Calculated properties

Q: What does r2SCAN+SOC give for the (001) surface of CrAl8 (I4/mmm) (3.9 Å film)?
A: The largest atomic spin magnetic moment is 3.821 μ_B and the highest atom-resolved orbital moment m_L in absolute value is 0.014 μ_B.

Task: estimate the r2SCAN+rVV10 result for a (100)-oriented surface of monoclinic Si2GeSn (No. 10) (20.0 Å film, hydrogen-capped).
Answer: electron affinity χ 4.00 eV

Task: estimate the SevenNet-l3i5 (machine-learned potential) result for a (11-20)-oriented surface of rhombohedral RhTeS2 (No. 166) (5.3 Å film).
Answer: γ_surf 0.50 J/m2

Task: estimate the DFT (r2SCAN) result for SrMg2PtGe (I4mm).
Answer: theoretical bandgap energy 0.00 eV

Q: What does BEEF-vdW give for a neutral Sr monovacancy (V_Sr) (15-fold site) in monoclinic Al2Ga3Sr3 (No. 11) (32-atom cell, from the pure elements) (remark: doubtful: it includes the strain energy of another functional's geometry)?
A: The energy of formation is 1.91 eV.

Q: What does DFT (PBEsol) give for a (110)-oriented surface of tetragonal PtRu (No. 129) (5.7 Å film)?
A: The γ_surf is 2.88 J/m2.

Task: estimate the hybrid DFT (HSE06) result for trigonal Al3Ta5C (No. 162).
Answer: D(E) averaged from about 0.4 eV below to about 0.4 eV above E_F 0.282 states/eV per atom

Q: What does DFT (r2SCAN) give for a neutral Cs monovacancy (V_Cs) in orthorhombic ZnCs2S2 (No. 72) (30-atom cell)?
A: The total spin moment per cell is 1 μ_B and the largest atomic spin magnetic moment is 0.275 μ_B.